DFT results

| Formula | Symmetry | System | Functional | Remark | Result |
|---|---|---|---|---|---|
| Al3 Cu1 Ni1 | #160 | - | r2SCAN+rVV10 | - | density of states within about 0.2 eV of the Fermi level 0.366 states/eV per atom |
| EuAgSeF | P4/nmm | (100) surface, 10.2 Å film | r²SCAN | - | density of states within about 0.2 eV of the Fermi level 1.369 states/eV per atom; spin polarisation near the Fermi level 99.17 %; largest spin moment on one atom 6.569 μB |
| In3 Sb1 Se2 | #139 | neutral antimony-site vacancy, 30-atom cell | r²SCAN | - | density of states within about 0.4 eV of the Fermi level 0.268 states/eV per atom |
| Zr5Al2Sb | Fmmm | neutral Al vacancy, 32-atom cell, from the pure elements | LDA | doubtful: it includes the strain energy of another functional's geometry | formation energy 2.8 eV |
| Mo2 S5 Te3 V2 | #8 | - | HSE06+D3(BJ) | - | density of states within about 0.4 eV of the Fermi level 0.314 states/eV per atom |
| Br2 S2 Zr1 | #2 | sheet, 4 layers | rVV10 | - | electron affinity 4.8 eV |
| C2 Te1 Y4 | #11 | phosphorus-for-tellurium substitution, 1 in 4 | LDA | - | density of states within about 0.4 eV of the Fermi level 0.516 states/eV per atom |
| FeCo5Ge3 | P63/mcm | neutral Ge-on-Fe antisite, 36-atom cell | GGA-PBEsol | - | density of states within about 0.4 eV of the Fermi level 0.961 states/eV per atom; spin polarisation near the Fermi level -22.59 %; net spin moment of the cell 13.51 μB; largest spin moment on one atom 2.364 μB |
| SrMgZn2Ge2 | P-3m1 | (11-20) surface, 4.3 Å film | HSE12s | doubtful: it includes the strain energy of another functional's geometry | surface energy 0.7 J/m2 |
| theta-Al$_{2}$O$_{3}$ | - | chromium-for-aluminum substitution (6-fold site), 1 in 12 | HSE | doubtful: differences from other cells or methods may come from unequal k-meshes, smearings or other settings | largest spin moment on one atom 2.595 μB |
| N2 Ti1 Zr1 | #141 | neutral nitrogen-site vacancy, 32-atom cell | r²SCAN | - | density of states within about 0.4 eV of the Fermi level 0.417 states/eV per atom |
| Bi3 P1 S4 Y4 | #121 | - | SG4 | - | formation energy -1.4 eV/atom |